Calculated properties

optB88-vdW//rev-vdW-DF2 predicts that the reaction Ni(iPr-dad)2(g) + SiH3CH3(g) → NiSi(s) + 11/3 CH3CCH(g) + 2 CH3CN(g) + 2 HCN(g) + 23/3 H2(g) (iPr-dad: 1,4-diisopropyl-1,4-diazabutadiene) (remark: this method missed its lab check, putting depositions too far uphill) has an electronic reaction energy of 13.60 eV, a reaction free energy with each gas at 1 bar (200 °C) of 2.01 eV, a reaction free energy with each gas at 1 bar (300 °C) of 0.01 eV and a reaction free energy with each gas at 1 bar (400 °C) of -2.00 eV.